- ScOs₂BC₂ (P6₃/mmc, #194), along: 0 0 1: DFT (r2SCAN) ideal tensile strength along c 50.3 GPa, tensile strain at the peak stress 28 %
- V₉Os₃Ir₂B₂₂ (P6̄m2, #187), along: 0 0 1: DFT (r2SCAN) ideal tensile strength along c 56.0 GPa, tensile strain at the peak stress 24 %